First-principles data

[r²SCAN-D4/SMD//B3LYP-D4 with no outer waters] aqueous conversion of [CoF(OH)(H2O)4]⁺ (octahedral, singlet) to [CoF(OH)(H2O)4]⁺ (octahedral, quintet) (remark: not checked against measurements): ΔG° at 25 °C = -5.5 kJ mol⁻¹
[ωB97M-V/SMD//B3LYP-D4 with no outer waters] aqueous conversion of C2H5O7P2³⁻ (singlet, closed by a hydrogen bond from an acidic OH to another of its oxygens, protonated at alcohol O and phosphoryl O) to C2H5O7P2³⁻ (singlet, protonated at alcohol O and phosphoryl O), ligand, in any protonation state: 1-hydroxyethane-1,1-diphosphonate (remark: not checked against measurements): ΔG° at 25 °C = 18.5 kJ mol⁻¹
[ωB97M-V/SMD//B3LYP-D4 with no outer waters] aqueous conversion of [TaO(C3H7NO2)(OH)3(H2O)] (distorted octahedral, singlet, ligand bound by 1 carboxyl O, protonated at amine N) to [TaO(C3H6NO2)(OH)2] (square pyramidal, singlet, ligand bound by 1 amine N and 1 carboxyl O), balanced by liquid water; ligand, in any protonation state: L-alaninate (remark: not checked against measurements): ΔG° at 25 °C = 1.9 kJ mol⁻¹
[LC-ωPBE-D3(BJ)/SMD//B3LYP-D4 with no outer waters] aqueous conversion of [Bi(C6H4O2)(H2O)3]⁺ (roughly square pyramidal, singlet, ligand bound by 2 phenolic O) to [Bi(C6H4O2)(H2O)4]⁺ (octahedral, singlet, ligand bound by 2 phenolic O), balanced by liquid water; ligand, in any protonation state: catecholate (remark: not checked against measurements): ΔG° at 25 °C = 9.1 kJ mol⁻¹
[PBE0-D3(BJ)/SMD//B3LYP-D4 with no outer waters] aqueous conversion of [Cu(OH)(H2O)5]²⁺ (octahedral, triplet) to [Cu(OH)(H2O)5]²⁺ (octahedral, singlet) (remark: not checked against measurements; a ligand is largely a radical, so the oxidation state is only formal): ΔG° at 25 °C = 59.2 kJ mol⁻¹
[PBE0-D3(BJ)/SMD//B3LYP-D4 with no outer waters] aqueous conversion of [Ga(H2NSO3)(H2O)5]²⁺ (octahedral, singlet, ligand bound by 1 sulfuryl O) to [Ga(H2NSO3)(H2O)5]²⁺ (octahedral, singlet, ligand bound by 1 amide N), ligand, in any protonation state: sulfamate (remark: not checked against measurements): ΔG° at 25 °C = 3.6 kJ mol⁻¹
[ωB97M-V/SMD//B3LYP-D4 with no outer waters] aqueous conversion of [Ni(OH)3(H2O)3] (octahedral, doublet) to [Ni(OH)3(H2O)2] (trigonal bipyramidal, quartet), mass-balanced with liquid-phase water (remark: not checked against measurements): ΔG° at 25 °C = 6.8 kJ mol⁻¹
[PBE0-D3(BJ)/SMD//B3LYP-D4 with no outer waters] aqueous conversion of [TiO(H3SiO4)(OH)2]⁻ (tetrahedral, singlet, ligand bound by 1 O, protonated at O ×3) to [Ti(H3SiO4)(OH)4]⁻ (trigonal bipyramidal, singlet, ligand bound by 1 O, protonated at O ×3), balanced by liquid water; ligand, in any protonation state: silicate (remark: not checked against measurements): ΔG° at 25 °C = 19.0 kJ mol⁻¹
[r²SCAN-D4/SMD//B3LYP-D4 with no outer waters] aqueous conversion of [WO2(C3H3O4)2(H2O)] (distorted octahedral, singlet, ligand bound by 3 carboxyl O, protonated at carboxyl O ×2) to [WO(C3H2O4)(C3H3O4)(OH)] (octahedral, singlet, ligand bound by 4 carboxyl O, protonated at carboxyl O), balanced by liquid water; ligand, in any protonation state: malonate (remark: not checked against measurements): ΔG° at 25 °C = -7.5 kJ mol⁻¹
[LC-ωPBE-D3(BJ)/SMD//B3LYP-D4 with no outer waters] aqueous conversion of [Zn(C2H7NO)2(H2O)2]²⁺ (octahedral, singlet, ligand bound by 2 alcohol OH and 2 amine N, protonated at coordinated alcohol O ×2) to [Zn(C2H7NO)2(H2O)]²⁺ (trigonal bipyramidal, singlet, ligand bound by 2 alcohol OH and 2 amine N, protonated at coordinated alcohol O ×2), balanced by liquid water; ligand, in any protonation state: ethanolamine (remark: not checked against measurements): ΔG° at 25 °C = -4.0 kJ mol⁻¹
[ωB97M-V/SMD//B3LYP-D4 with no outer waters] aqueous conversion of [RuO(HO2)2(O2)(H2O)] (trigonal bipyramidal, triplet, ligand bound by 3 O, protonated at O ×2) to [RuO(HO2)2(O2)(H2O)2] (octahedral, triplet, ligand bound by 3 O, protonated at O ×2), balanced by liquid water; ligand, in any protonation state: peroxide (remark: not checked against measurements; a ligand is largely a radical, so the oxidation state is only formal): ΔG° at 25 °C = 8.6 kJ mol⁻¹
[r²SCAN-D4/SMD//B3LYP-D4 with no outer waters] aqueous conversion of [Hf(C3H2O4)(OH)3(H2O)]⁻ (distorted octahedral, singlet, ligand bound by 2 carboxyl O) to [Hf(C3H2O4)(OH)3(H2O)2]⁻ (octahedral, singlet, ligand bound by 1 carboxyl O), balanced by liquid water; ligand, in any protonation state: malonate (remark: not checked against measurements): ΔG° at 25 °C = 14.1 kJ mol⁻¹
[ωB97M-V/SMD//B3LYP-D4 with no outer waters] aqueous conversion of [Ta(C2H3O2)(OH)4(H2O)] (octahedral, singlet, ligand bound by 1 carboxyl O) to [Ta(C2H3O2)(OH)4] (octahedral, singlet, ligand bound by 2 carboxyl O), balanced by liquid water; ligand, in any protonation state: acetate (remark: not checked against measurements): ΔG° at 25 °C = 6.8 kJ mol⁻¹
[LC-ωPBE-D3(BJ)/SMD//B3LYP-D4 with no outer waters] aqueous conversion of [NbOF(OH)4]²⁻ (octahedral, singlet) to [NbO2F(OH)2]²⁻ (trigonal bipyramidal, singlet), mass-balanced with liquid-phase water (remark: not checked against measurements): ΔG° at 25 °C = 2.0 kJ mol⁻¹
[ωB97M-V/SMD//B3LYP-D4 with 12 explicit outer waters and a learned potential's vibrations] the aqueous conversion of [CoF3(H2O)3]⁻ (octahedral, quartet) to [CoF3(H2O)]⁻ (tetrahedral, quartet), balanced by liquid water (remark: not checked against measurements; unsure by about 10 kJ/mol): ΔG° at 25 °C = 36.0 kJ mol⁻¹
[r²SCAN-D4/SMD//B3LYP-D4 with no outer waters] the aqueous conversion of [TaCl2(OH)3(H2O)] (octahedral, singlet) to [TaOCl2(OH)(H2O)2] (octahedral, singlet), balanced by liquid water (remark: not checked against measurements): ΔG° at 25 °C = 9.5 kJ mol⁻¹
[PBE0-D3(BJ)/SMD//B3LYP-D4 with no outer waters] the aqueous conversion of [HfF3(H2O)5]⁺ (dodecahedral, singlet) to [HfF3(H2O)3]⁺ (octahedral, singlet), balanced by liquid water (remark: not checked against measurements; a structure keeps a stray imaginary mode): ΔG° at 25 °C = -12.1 kJ mol⁻¹
[LC-ωPBE-D3(BJ)/SMD//B3LYP-D4 with no outer waters] aqueous conversion of [Cu(H2NSO3)(H2O)5]⁺ (octahedral, doublet, ligand bound by 1 amide N) to [Cu(H2NSO3)(H2O)4]⁺ (square pyramidal, doublet, ligand bound by 1 amide N), balanced by liquid water; ligand, in any protonation state: sulfamate (remark: not checked against measurements): ΔG° at 25 °C = 0.3 kJ mol⁻¹
[r²SCAN-D4/SMD//B3LYP-D4 with no outer waters] the aqueous conversion of [Ni(C6H15NO3)(H2O)2]²⁺ (octahedral, triplet, ligand bound by 3 alcohol OH and 1 amine N, protonated at coordinated alcohol O ×3) to [Ni(C6H15NO3)(H2O)4]²⁺ (octahedral, triplet, ligand bound by 1 alcohol OH and 1 amine N, protonated at alcohol O ×2 and coordinated alcohol O), balanced by liquid water; ligand, in any protonation state: triethanolamine (remark: not checked against measurements): ΔG° at 25 °C = 32.3 kJ mol⁻¹
[r²SCAN-D4/SMD//B3LYP-D4 with no outer waters] the aqueous conversion of [Mn(HO2)(H2O)5]⁺ (octahedral, sextet, ligand bound by 1 O, protonated at O) to [Mn(HO2)(H2O)4]⁺ (trigonal bipyramidal, sextet, ligand bound by 1 O, protonated at O), balanced by liquid water; ligand, in any protonation state: peroxide (remark: not checked against measurements): ΔG° at 25 °C = 7.8 kJ mol⁻¹
[ωB97M-V/SMD//B3LYP-D4 with no outer waters] the aqueous conversion of [Co(O2)(H2O)5]⁺ (octahedral, quintet, ligand bound by 1 O) to [Co(O2)(H2O)4]⁺ (octahedral, quintet, ligand bound by 2 O), balanced by liquid water; ligand, in any protonation state: peroxide (remark: not checked against measurements; a ligand is largely a radical, so the oxidation state is only formal): ΔG° at 25 °C = 5.4 kJ mol⁻¹
[ωB97M-V/SMD//B3LYP-D4 with no outer waters] aqueous conversion of [Zr(CH4N2O)(OH)4(H2O)] (distorted octahedral, singlet, ligand bound by 1 carbonyl O) to [Zr(CH4N2O)(OH)4] (trigonal bipyramidal, singlet, ligand bound by 1 carbonyl O), balanced by liquid water; ligand, in any protonation state: urea (remark: not checked against measurements): ΔG° at 25 °C = 10.1 kJ mol⁻¹
[r²SCAN-D4/SMD//B3LYP-D4 with no outer waters] aqueous conversion of [Co(C6H5O7)(H2O)3]⁻ (octahedral, quartet, ligand bound by 1 alcohol OH and 2 carboxyl O, protonated at coordinated alcohol O) to [Co(C6H5O7)(H2O)2]⁻ (trigonal bipyramidal, quartet, ligand bound by 1 alcohol OH and 2 carboxyl O, protonated at coordinated alcohol O), balanced by liquid water; ligand, in any protonation state: citrate (remark: not checked against measurements): ΔG° at 25 °C = 17.4 kJ mol⁻¹
[PBE0-D3(BJ)/SMD//B3LYP-D4 with no outer waters] the aqueous conversion of [Ni(C2H3O2)(OH)(H2O)4] (octahedral, triplet, ligand bound by 1 carboxyl O) to [Ni(C2H3O2)(OH)(H2O)3] (square pyramidal, triplet, ligand bound by 1 carboxyl O), balanced by liquid water; ligand, in any protonation state: acetate (remark: not checked against measurements): ΔG° at 25 °C = 5.6 kJ mol⁻¹
[r²SCAN-D4/SMD//B3LYP-D4 with no outer waters] aqueous conversion of [AsO2(HO2)2]⁻ (distorted tetrahedral, singlet, ligand bound by 2 O, protonated at O ×2) to [AsO(HO2)2(OH)2]⁻ (trigonal bipyramidal, singlet, ligand bound by 2 O, protonated at O ×2), balanced by liquid water; ligand, in any protonation state: peroxide (remark: not checked against measurements): ΔG° at 25 °C = 5.3 kJ mol⁻¹
[ωB97M-V/SMD//B3LYP-D4 with no outer waters] aqueous conversion of [Ga(NH3)4(H2O)2]³⁺ (octahedral, singlet) to [Ga(NH3)4(H2O)]³⁺ (trigonal bipyramidal, singlet), mass-balanced with liquid-phase water (remark: not checked against measurements): ΔG° at 25 °C = 12.3 kJ mol⁻¹
[LC-ωPBE-D3(BJ)/SMD//B3LYP-D4 with no outer waters] the aqueous conversion of [MnF3(H2O)3]⁻ (distorted octahedral, sextet) to [MnF3(H2O)2]⁻ (trigonal bipyramidal, sextet), balanced by liquid water (remark: not checked against measurements): ΔG° at 25 °C = -20.1 kJ mol⁻¹
[ωB97M-V/SMD//B3LYP-D4 with no outer waters] aqueous conversion of [TiF(H2O)5]²⁺ (octahedral, doublet) to [TiF(H2O)6]²⁺ (pentagonal bipyramidal, doublet), mass-balanced with liquid-phase water (remark: not checked against measurements): ΔG° at 25 °C = 28.7 kJ mol⁻¹
[ωB97M-V/SMD//B3LYP-D4 with no outer waters] aqueous conversion of [Ni(C6H6NO6)(H2O)2]⁻ (octahedral, triplet, ligand bound by 1 amine N and 3 carboxyl O) to [Ni(C6H6NO6)(H2O)]⁻ (square pyramidal, triplet, ligand bound by 1 amine N and 3 carboxyl O), balanced by liquid water; ligand, in any protonation state: nitrilotriacetate (remark: not checked against measurements): ΔG° at 25 °C = 20.9 kJ mol⁻¹
[r²SCAN-D4/SMD//B3LYP-D4 with no outer waters] aqueous conversion of [Co(C2H3O2)(H2O)5]⁺ (octahedral, quartet, ligand bound by 1 carboxyl O) to [Co(C2H3O2)(H2O)4]⁺ (octahedral, quartet, ligand bound by 2 carboxyl O), balanced by liquid water; ligand, in any protonation state: acetate (remark: not checked against measurements): ΔG° at 25 °C = 2.9 kJ mol⁻¹
[r²SCAN-D4/SMD//B3LYP-D4 with no outer waters] the aqueous conversion of [Fe(H2NSO3)(H2O)5]²⁺ (octahedral, sextet, ligand bound by 1 sulfuryl O) to [Fe(H2NSO3)(H2O)5]²⁺ (octahedral, sextet, ligand bound by 1 amide N), ligand, in any protonation state: sulfamate (remark: not checked against measurements): ΔG° at 25 °C = 22.9 kJ mol⁻¹
[LC-ωPBE-D3(BJ)/SMD//B3LYP-D4 with no outer waters] aqueous conversion of [Cd(OH)2(H2O)3] (distorted square pyramidal, singlet) to [Cd(OH)2(H2O)] (T-shaped, singlet), mass-balanced with liquid-phase water (remark: not checked against measurements): ΔG° at 25 °C = -6.8 kJ mol⁻¹